| Formula | Symmetry | System | Theory | Result |
|---|---|---|---|---|
| LiEuPSe4 | Ama2 | - | r²SCAN+rVV10 | elastic constant C44 15.1 GPa; elastic constant C55 19.4 GPa; elastic constant C66 17.6 GPa |
| ZrMoCr₄ intermetallic | No. 216 | - | r²SCAN | average Bader volume of Zr 13.1 Å^3; average Bader volume of Mo 18.2 Å^3; average Bader volume of Cr 13.3 Å^3 |
| Bi₂O₆S | No. 15 | - | r²SCAN | magnitude of the S quadrupole coupling constant 0.256 MHz; max. NQR freq. (S) 0.138 MHz |
| BaInSn intermetallic | No. 156 | 119Sn Mössbauer resonance | r²SCAN | chemical isomer shift of tin relative to SnO₂ or CaSnO₃ 2.02 mm/s; quadrupole splitting ΔEQ of Sn 0.21 mm/s; EFG tensor eigenvalue Vzz for Sn -2.50 ×10²¹ V/m²; asymmetry parameter η of the Sn EFG tensor 0.00 |
| MoMnCo4 | F-43m | - | r²SCAN + SOC | orbital moment per Mo atom (M ∥ a) -0.009 μB; orbital moment per Mn atom (M ∥ a) 0.024 μB; orbital moment per Co atom (M ∥ a) 0.074 μB |
| ordered YAu₂Ga₁.₅Al₀.₅ | No. 115 | - | r²SCAN | EFG tensor eigenvalue Vzz for Y 3.09 ×10²¹ V/m²; asymmetry parameter η of the Y EFG tensor 0.32; EFG tensor eigenvalue Vzz for Al -0.95 ×10²¹ V/m²; asymmetry parameter η of the Al EFG tensor 0.00; magnitude of the Al quadrupole coupling constant 3.38 MHz; max. NQR freq. (Al) 1.01 MHz |
| gold iridium telluride (AuIrTe₄) | No. 10 | - | r²SCAN+rVV10 | atomic volume 26.5 Å³ per atom |
| Sc2Co2Si2C | C2/m | - | r²SCAN | bare Drude plasma energy 3.14 eV; lowest unscreened intraband plasma energy over electric-field directions 2.50 eV; lowest plasmon energy 17.88 eV; solar absorptance of an opaque sample 48 %; T_lum (film thickness 10 nm) 30 %; spectral extent of optical hyperbolicity 0.00 eV |